First-principles data

## unsupported 8-cation-layer (011) slab cleaved from ferroelectric o-ZrO2 (Pca21), polar axis [001], F-substituted surfaces, 3 O per 38 Å² on each face exchanged for 2 F apiece
LDA on r2SCAN+rVV10 geometries results
remark: not checked against measurements; includes the effect of the field from its faces' net charge; rough, as the bare film leaves this phase
substitution energy per O replaced with 2 F, relative to the clean slab, with HF as reactant and H2O as by-product (negative if exothermic): -1.682 eV

## unsupported 6-cation-layer Hf0.5Zr0.5O2 (001) slab cleaved from the tetragonal P42/nmc phase, 3 H2O adsorbed on each side of the slab per 26 Å² cell, Hf and Zr on alternating planes, indexed to a 3.6 × 3.6 × 5.2 Å bulk cell
PBEsol on r2SCAN+rVV10 geometries results
remark: the same calculation in r2SCAN+rVV10 missed its lab check; the film left that phase as it relaxed, and what it became depends on the search
energy of adsorption on the initially bare film, per H2O (negative when energetically favoured): -1.099 eV

## unsupported 2-cation-layer HfO2 (001) slab cleaved from the tetragonal P42/nmc phase, Miller indices referred to a 3.6 × 3.6 × 5.2 Å cell, 2 H2O adsorbed per 25 Å² surface cell on each side
one-shot HSE06 on r2SCAN+rVV10 orbitals and geometries results
remark: the same calculation in r2SCAN+rVV10 missed its lab check; the film left that phase as it relaxed, and what it became depends on the search; the bare film was held to its symmetry
energy of adsorption on the initially bare film, per H2O (negative when energetically favoured): -1.028 eV